- C40 niobium disilicide(0001) slab [P6422, No. 181], thickness t = 6.6 Å: r²SCAN surface energy per unit area 2.39 J m-2
- rock salt cesium iodide(001) slab, thickness t = 15.6 Å: LDA surface energy per unit area 0.11 J m-2